| Compound | System | Theory | Result |
|---|---|---|---|
| transition state of the gas-phase ligand exchange Ru(EtCp)2 + Al(CH3)3 → Ru(EtCp)(CH3) + Al(EtCp)(CH3)2 | singlet path, step 1 of 2 | ωB97X-D3(BJ) | imaginary-mode wavenumber (magnitude) 147 cm^-1; sum of Hirshfeld charges on the atoms of the first reactant 0.27 e |
| gas-phase GaF3 + SiH3 → GaF2 + SiH3F abstraction transition state | doublet path | ωB97X-D3(BJ) | imaginary-mode wavenumber (magnitude) 97 cm^-1; internuclear distance R(Ga–Si) of the additional bond between the two reactant fragments 2.59 Å; Ga-Si MBO (additional reactant–reactant bond) 0.48; sum of Hirshfeld charges on the atoms of the first reactant -0.17 e; total spin population on the atoms of the first reactant 0.50 |
| the transition state of the gas-phase protolysis IrF6 + (CH3)3CNH2 → Ir((CH3)3CNH)F5 + HF | quartet path | ωB97X-D3(BJ) | imaginary-mode wavenumber (magnitude) 210 cm^-1; sum of Hirshfeld charges on the atoms of the first reactant -0.40 e; total spin population on the atoms of the first reactant 2.04 |
| transition state of the gas-phase protolysis MoOCl4 + CH3CH(CH3)OH → MoO(CH3CH(CH3)O)Cl3 + HCl | singlet path | ωB97X-D3(BJ) | imaginary-mode wavenumber (magnitude) 859 cm^-1; sum of Hirshfeld charges on the atoms of the first reactant -0.10 e |